Simulation summary

crystal & symmetry & case & experiment & theory & result \\
\hline
NiCu3 & P-6m2 & (11-20) surface, 3.7 Å film & bulk Cu0.75Ni0.25 (alloy, Fm-3m): band gap 0 eV (metallic, no gap) & HSE & computed band gap 0.00 eV \\
Ag3Au2In & P1 & - & - & GGA-PBEsol & DOS near E$_{F}$ (about ±0.4 eV) 0.292 states/eV per atom; enthalpy of mixing ΔH$_{mix}$ from the R32 end members Ag$_{5}$In and Au$_{5}$In -40.79 meV per atom \\